Calculated properties

Calculations on RuMnO4 (Pmmm) (-3% biaxial strain in the (001) plane) with SevenNet-l3i5 (machine-learned potential) yield an E(ε) − E(0) of 33.88 meV atom⁻¹ and a mean in-plane stress σ∥ (positive = tensile) of -19.06 GPa.
Calculations on Rb2MnSe2 (Ibam) ([010], [100] shear strain component = +1.8%) with PET-OMat-S (machine-learned potential) yield an E(ε) − E(0) of 0.274 meV atom⁻¹ and a shear stress τ of 0.138 GPa.
With DFT-PBE, we obtain for CoSbS (cobalt antimony sulfide) (P213) (uniaxial strain ∥ [001]: -0.5%) an E(ε) − E(0) of 0.342 meV atom⁻¹ and an applied uniaxial stress (σ > 0 for tension) of -1.202 GPa.
Calculations on Hf3ZrS5Se3 (Pm) (+3% uniaxial strain along [100]) with PET-OMAD-S+D3(BJ) (machine-learned potential) yield an E(ε) − E(0) of 6.689 meV atom⁻¹ and an applied uniaxial stress (σ > 0 for tension) of 3.404 GPa.
Calculations on B2 SiRu (ε_biax = +1.6% in the (001) plane, all other strains zero) with PET-OMat-S (machine-learned potential) yield an E(ε) − E(0) of 11.94 meV atom⁻¹ and a mean in-plane stress σ∥ (positive = tensile) of 9.132 GPa.
With DFT-PBE, we obtain for InGaAl2N4 (P3m1) (uniaxial strain ∥ [0001]: +2%) an E(ε) − E(0) of 4.587 meV atom⁻¹ and an applied uniaxial stress (σ > 0 for tension) of 6.155 GPa.
With PET-MAD-S 1.6 (machine-learned potential), we obtain for Ga2AlN3 (Cm) (uniaxial strain ∥ [100]: -1.5%) an E(ε) − E(0) of 2.078 meV atom⁻¹ and an applied uniaxial stress (σ > 0 for tension) of -4.206 GPa.
Calculations on C54 titanium digermanide ([010], [001] shear strain component = +5.4%) with PET-MAD-S 1.6 (machine-learned potential) yield an E(ε) − E(0) of 10.58 meV atom⁻¹ and a shear stress τ of 3.991 GPa.
Calculations on B2 CoFe (Pm-3m) (-2% (001) biaxial strain) with EAM (force field) yield an E(ε) − E(0) of 3.545 meV atom⁻¹ and a mean in-plane stress σ∥ (positive = tensile) of -2.424 GPa.
With PET-OMAD-S (machine-learned potential), we obtain for Cs2Sn4Cl5Br5 (Cm) (uniaxial strain ∥ [100]: -1.2%) an E(ε) − E(0) of 0.396 meV atom⁻¹ and an applied uniaxial stress (σ > 0 for tension) of -0.349 GPa.
With DFT-PBE, we obtain for Bi4AsO4Br (C2/m) (-2% biaxial strain in the (001) plane) an E(ε) − E(0) of 6.663 meV atom⁻¹ and a mean in-plane stress σ∥ (positive = tensile) of -2.543 GPa.
Calculations on alpha-cristobalite silica (+0.75% (001) biaxial strain) with DFT-PBEsol yield an E(ε) − E(0) of -0.039 meV atom⁻¹ and a mean in-plane stress σ∥ (positive = tensile) of 0.393 GPa.
Calculations on rhombohedral Sb (R-3m) (+2% biaxial strain in the (0001) plane) with PBE+D3(BJ) yield an E(ε) − E(0) of 7.572 meV atom⁻¹ and a mean in-plane stress σ∥ (positive = tensile) of 1.935 GPa.
With PET-MAD-S 1.6 (machine-learned potential), we obtain for smithsonite (zinc carbonate) (uniaxial strain ∥ [1-100]: +1%) an E(ε) − E(0) of 0.508 meV atom⁻¹ and an applied uniaxial stress (σ > 0 for tension) of 1.770 GPa.
Calculations on MgS (magnesium sulfide) (P63mc) (-1% (0001) biaxial strain) with PET-OMat-S (machine-learned potential) yield an E(ε) − E(0) of 1.457 meV atom⁻¹ and a mean in-plane stress σ∥ (positive = tensile) of -1.015 GPa.
Calculations on CoB (cobalt monoboride) (Pnma) (ε_biax = +1.6% in the (001) plane, all other strains zero) with PET-MAD-S 1.6 (machine-learned potential) yield an E(ε) − E(0) of 7.372 meV atom⁻¹ and a mean in-plane stress σ∥ (positive = tensile) of 9.461 GPa.